Computed values

According to HSE06, copper-site lead in stannite-type ZnCu2GeTe4 (1 out of 8) (remark: doubtful: it includes the strain energy of another functional's geometry) has a substitution energy E_sub of 1.62 eV.
According to HSE06, phosphorus-site chlorine (next to 3 Ta and 3 W) in MoW2TaP4 [P-6m2, #187] (1 out of 16) has a substitution energy E_sub of 3.63 eV.
At the r2SCAN level, As substituting for Si in Ti5Ge2Si [Fmmm] (1 in 4) shows a substitution energy E_sub of -0.91 eV.
At the SevenNet-0 (machine-learned potential) level, cobalt-site gallium (site 2 of 2) in Al6Ni3Co2Rh [Amm2, #38] (1 out of 4) shows a substitution energy E_sub of 1.61 eV.
At the rVV10 level, selenium-site arsenic (site 1 of 3) in W2SSe3 [Pmm2, #25] (1 out of 12) shows a substitution energy E_sub of 1.48 eV.
At the r2SCAN+SOC level, tantalum-site vanadium in NiTa [P4/nmm, #129] (1 out of 16) (remark: doubtful: it includes the strain energy of another functional's geometry) shows a substitution energy E_sub of 0.36 eV.
At the rev-vdW-DF2 level, tellurium-site bismuth (site 3 of 3) in Mo2W2S5Te3 [P3m1, #156] (1 out of 9) shows a substitution energy E_sub of 1.17 eV.
According to r2SCAN+rVV10, cobalt-site zinc (next to 10 Co and 2 W) in Co8W [I4/mmm, #139] (1 out of 24) has a substitution energy E_sub of 0.09 eV.